Calculated properties

GaAlIn₂Sc₂N₆ [Cm] | DFT (LDA) (remark: doubtful: it includes the strain energy of another functional's geometry) | energy of mixing from ScInAlN3 and ScInGaN3 in the Cm structure 1.217 meV/atom